DFT-r2SCAN predicts that BiSrSbO6 (P312) (20 GPa) (remark: without LO-TO splitting) has a highest zone-center phonon of 729 cm⁻¹.
MACE-MPA-0 (machine-learned potential) predicts that Ge7S3Se4 (R3m) (ordered R3m structure with 29% unlike-atom pairs) (remark: without LO-TO splitting) has a highest zone-center phonon of 254 cm⁻¹.
PET-OMat-S (machine-learned potential) gives Li6NBi (P-6m2) (remark: without LO-TO splitting) a highest zone-center phonon of 552 cm⁻¹.
In experiments on Ti2O3 (R-3c), the highest zone-centre phonon is 567 cm⁻¹ (298 K, Eg mode, Raman). DFT-r2SCAN gives Ti2O3 (titanium sesquioxide) (R-3c) (remark: without LO-TO splitting) a highest zone-center phonon of 550 cm⁻¹.
DFT (LDA) gives Hg2La (P6/mmm) (at the lattice parameters of LaGa2) (remark: without LO-TO splitting) a highest zone-center phonon of 261 cm⁻¹.
MACE-MPA-0 (machine-learned potential) gives RuHfBa2O6 (Fm-3m) (remark: without LO-TO splitting) a highest zone-center phonon of 729 cm⁻¹.
DFT-PBEsol predicts that Ge7Si (P3m1) (+2% biaxial strain in the (0001) plane) (remark: without LO-TO splitting) has a highest zone-center phonon of 384 cm⁻¹.
DFT-PBE gives ZnHgBa2O4 (P4/mmm) (biaxial ε∥ = +1%, (001) plane) (remark: without LO-TO splitting) a highest zone-center phonon of 586 cm⁻¹.
DFT-PBEsol predicts that SnPb2Si3Ge6 (P31m) (remark: without LO-TO splitting) has a highest zone-center phonon of 338 cm⁻¹.
DFT-PBE gives Sn2Mo (I4/mmm) (remark: without LO-TO splitting) a highest zone-center phonon of 201 cm⁻¹.
GFN1-xTB (tight binding) gives HfMo3S8 (P-6m2) (remark: doubtful: it relaxed to a cell whose proportions differ from the given one's by over 8%; without LO-TO splitting) a highest zone-center phonon of 389 cm⁻¹.
PET-MAD-S 1.6 (machine-learned potential) predicts that AlGaN2 (P3m1) (biaxial ε∥ = -1.5%, (0001) plane) (remark: without LO-TO splitting) has a highest zone-center phonon of 726 cm⁻¹.